Crystal	Space group	System	Theory	Remark	Result
tetragonal ZnAuYLa	P4mm	-	hybrid DFT (HSE06)	-	computed band gap 0.00 eV
Cs3NaTe4	Immm	-	DFT (PBEsol)	doubtful: the gap is so narrow that the bands may be crossed or inverted	computed band gap 0.11 eV
hexagonal ZnFrAs	P-6m2	(11-20) surface plane, 6.4 Å film	DFT (PBEsol)	-	surface energy 0.34 J/m²
triclinic Mo₄TaSe₁₀	P1	freestanding sheet, 1 layer	r²SCAN+D3(BJ)	-	mean distance to the nearest neighbour 2.531 Å; height between the outermost atoms 3.328 Å; lattice constant a 5.774 Å; lattice constant b 16.68 Å
CaScPt2Ga2	P-3m1	Nb substituting for Sc, 1 in 6	DFT (PBEsol)	-	substitution energy 1.59 eV
Ga3AlTeSe3	P3m1	neutral Al vacancy (next to 1 Ga and 3 Te), 64-atom cell	rVV10	doubtful: the moment doesn't fit the electron count, so bands are partly filled on this k-mesh	computed gap between filled and empty levels 0.000 eV
monoclinic Al₄Ga₃InAs₈	Pm	v_{As}× defect (site 7 of 8), 64-atom cell	DD-RSH-CAM	-	computed widest gap near the Fermi level 0.639 eV; net spin moment of the cell 1 μB; largest spin moment on one atom 0.093 μB
orthorhombic Co₄Zr₃Hf₃Si₆	Amm2	Fe_{Co} defect (site 2 of 2), 1 in 12	hybrid DFT (HSE06)	doubtful: it includes the strain energy of another functional's geometry	substitution energy 1.06 eV
Hf2Ga2Al	Fdd2	-	HSE03	-	density of states within about 0.2 eV of the Fermi level 0.432 states/eV per atom
monoclinic NbCrCa₂O₆	P2₁/c	-	hybrid DFT (HSE06)	not the ground state	formation energy -2.91 eV per atom
tetragonal CrSrF₄	I4/mcm	Cr_{Sr}× defect, 24-atom cell, from the pure elements	DFT (PBEsol)	-	formation energy 6.70 eV
trigonal Cd₃MgSe₃Te	P3m1	Br_{Se} defect (site 3 of 3), 1 in 12	GAM	-	substitution energy 0.22 eV
CsCr5S8	C2/m	Cl substituting for S (site 1 of 4), 12.5% Cl	r²SCAN+rVV10	not the ground state	net spin moment of the cell 16 μB; largest spin moment on one atom 3.198 μB
TaNb2Si2	P4/mbm	-	PET-OMAD-S (machine-learned potential)	-	lowest optical phonon at the zone centre (negative if imaginary) 91.72 cm⁻¹
monoclinic Ca₈Sr₄Ba	C2/m	(110) surface plane, 5.2 Å film	optB88-vdW	-	density of states within about 0.2 eV of the Fermi level 1.358 states/eV per atom
B2 CoGa	Pm-3m	Na substituting for Co, 1 in 16	optPBE-vdW	-	density of states within about 0.4 eV of the Fermi level 0.542 states/eV per atom; spin polarisation near the Fermi level 10.88 %; net spin moment of the cell 3.947 μB; largest spin moment on one atom 0.371 μB
orthorhombic W₅Ta₆Ti	Immm	(001) surface plane, 20.5 Å film	HISS	doubtful: it includes the strain energy of another functional's geometry	surface energy 3.35 J/m²
orthorhombic SnInAu₄Sb₂	Fmmm	-	DFT (PBEsol)	-	density of states within about 0.4 eV of the Fermi level 0.431 states/eV per atom
monoclinic Ca₆SeS₅	C2/m	-	DFT (r2SCAN)	-	volume 23.7 Å³ per atom
trigonal Y₂Ge	P31m	-	DFT (r2SCAN)	-	lattice constant a 7.920 Å; lattice constant c 4.269 Å
trigonal NbZr₂Hf₂S₁₀	P3m1	v_{Zr}× defect (site 1 of 2), 45-atom cell, from the pure elements	r²SCAN+rVV10	doubtful: it includes the strain energy of another functional's geometry	formation energy 8.20 eV
monoclinic AgMoZr₆	C2/m	(100) surface plane, 11.6 Å film	hybrid DFT (HSE06)	-	work function 3.83 eV
monoclinic CuRhSe₄	P2/m	-	r²SCAN+SOC	-	computed band gap 0.00 eV
trigonal CuYSe₂	P3m1	(11-20) surface plane, 8.1 Å film	DFT (PBEsol)	-	electron affinity 3.27 eV